compound & symmetry & system & theory & distance between K and its nearest neighbor O in the +1 charge state [angstrom] & potassium displacement from the lattice site in the +1 charge state [angstrom] & distance between K and its nearest neighbor O in the 0 charge state [angstrom] & potassium displacement from the lattice site in the 0 charge state [angstrom] & distance between K and its nearest neighbor O in the -1 charge state [angstrom] & potassium displacement from the lattice site in the -1 charge state [angstrom] \\
\hline
alpha-Ga2O3 & R-3c & K on Ga's site & DD-RSH-CAM & 2.24 & 0.47 & 2.24 & 0.49 & 2.21 & 0.47 \\